{"formula": "monoclinic C3Nb2Zr2", "sg": "C2/m", "xc": "anisotropic Eliashberg theory in r2SCAN", "anisotropic Eliashberg Tc with the r2SCAN functional (incl. SOC correction, if any) [K]": 0.0}
{"formula": "tetragonal As2CaZr", "sg": "I41/amd", "case": "spin-orbit: if heavy", "xc": "anisotropic Eliashberg theory in r2SCAN", "anisotropic Eliashberg Tc with the r2SCAN functional (incl. SOC correction, if any) [K]": 0.0}
{"formula": "tetragonal Cu5S4", "sg": "I-42m", "xc": "anisotropic Eliashberg theory in r2SCAN", "anisotropic Eliashberg Tc with the r2SCAN functional (incl. SOC correction, if any) [K]": 0.0}
{"formula": "orthorhombic Si3Sr2Zn", "sg": "Imm2", "case": "spin-orbit: if heavy", "xc": "anisotropic Eliashberg theory in r2SCAN", "anisotropic Eliashberg Tc with the r2SCAN functional (incl. SOC correction, if any) [K]": 2.2}
{"formula": "orthorhombic As4Ni4Zr3", "sg": "Immm", "case": "spin-orbit: if heavy", "xc": "anisotropic Eliashberg theory in r2SCAN", "anisotropic Eliashberg Tc with the r2SCAN functional (incl. SOC correction, if any) [K]": 0.0}
{"formula": "cubic Pd3S4", "sg": "Fd-3m", "xc": "anisotropic Eliashberg theory in r2SCAN", "anisotropic Eliashberg Tc with the r2SCAN functional (incl. SOC correction, if any) [K]": 0.0}
{"formula": "monoclinic C3Tc2Y2", "sg": "C2/m", "xc": "anisotropic Eliashberg theory in r2SCAN", "anisotropic Eliashberg Tc with the r2SCAN functional (incl. SOC correction, if any) [K]": 1.3}
{"formula": "orthorhombic GeIn2Sr3", "sg": "Cmcm", "xc": "anisotropic Eliashberg theory in r2SCAN", "anisotropic Eliashberg Tc with the r2SCAN functional (incl. SOC correction, if any) [K]": 0.0}
{"formula": "tetragonal Al3Ti2", "sg": "P4/m", "xc": "anisotropic Eliashberg theory in r2SCAN", "anisotropic Eliashberg Tc with the r2SCAN functional (incl. SOC correction, if any) [K]": 0.0}
{"formula": "monoclinic Ba5O6Y", "sg": "C2/m", "xc": "anisotropic Eliashberg theory in r2SCAN", "anisotropic Eliashberg Tc with the r2SCAN functional (incl. SOC correction, if any) [K]": 0.0}
{"formula": "orthorhombic GeOZr3", "sg": "Cmcm", "xc": "anisotropic Eliashberg theory in r2SCAN", "anisotropic Eliashberg Tc with the r2SCAN functional (incl. SOC correction, if any) [K]": 0.1}
{"formula": "Sc3PdAl3Si2", "sg": "P-62m", "xc": "anisotropic Eliashberg theory in r2SCAN", "anisotropic Eliashberg Tc with the r2SCAN functional (incl. SOC correction, if any) [K]": 0.8}
{"formula": "K2Pd4P3", "sg": "I-4m2", "xc": "anisotropic Eliashberg theory in r2SCAN", "anisotropic Eliashberg Tc with the r2SCAN functional (incl. SOC correction, if any) [K]": 12.4}
{"formula": "tetragonal Al3LaMg", "sg": "I4mm", "case": "spin-orbit: if heavy", "xc": "anisotropic Eliashberg theory in r2SCAN", "anisotropic Eliashberg Tc with the r2SCAN functional (incl. SOC correction, if any) [K]": 0.2}
{"formula": "Sr2RhGa", "sg": "R3m", "xc": "anisotropic Eliashberg theory in r2SCAN", "anisotropic Eliashberg Tc with the r2SCAN functional (incl. SOC correction, if any) [K]": 0.0}
{"formula": "trigonal Al2COTi4", "sg": "P-3m1", "xc": "anisotropic Eliashberg theory in r2SCAN", "anisotropic Eliashberg Tc with the r2SCAN functional (incl. SOC correction, if any) [K]": 0.9}